Calculated properties

Compound	Space group	System	experimental value	Method	Result
ZrMoO₄	P2₁/c	-	-	r²SCAN	V/N 11 A^3/atom
NaInO₂	R-3m	-	band gap = 3.9 eV (powder)	GW (G0W0 from HSE06)	calculated E_gap 4.7 eV
Mg₂SbN₃	Cmme	no spin	-	r²SCAN	mass per unit volume 4.44 g/cm^3; atomisation energy per atom 3.81 eV/atom
KMn2AsTe	I4mm	-	-	r²SCAN+rVV10	site magnetic moment (max.) 4.02 μ_B; magnetic polarization J 0.00 T; energy of the lowest non-ferromagnetic order relative to the ferromagnetic state -398 meV per magnetic atom
BaAlO₄	P1	-	-	r²SCAN	V/N 16 A^3/atom
BaGa₂Si₄	Cmc2₁	no spin	-	r²SCAN	mass per unit volume 4.32 g/cm^3; atomisation energy per atom 4.05 eV/atom; DOS at EF 0.056 per eV per atom
Ba₂LaAg₂	Cmmm	-	-	r²SCAN	formation energy per atom -0.2 eV/atom
CoPd6Te	Fm-3m	-	-	r²SCAN	modulus of rigidity (G) 44 GPa; Young's modulus E 122 GPa
Co₂Mo₅N₈	P2/m	-	-	r²SCAN	V/N 10 A^3/atom
GaNbO₄	C2/m	-	-	r²SCAN	mass per unit volume 5.04 g/cm^3; decomposition energy (negative if stable) -11 meV/atom; atomisation energy per atom 6.00 eV/atom
Ta₃W₄	C2/m	no spin	-	r²SCAN	V/N 17 A^3/atom
(11-20) V₁₂Cu₃Ga₄AlN₄ surface	R3	-	-	r²SCAN	surface energy σ 2.5 J/m2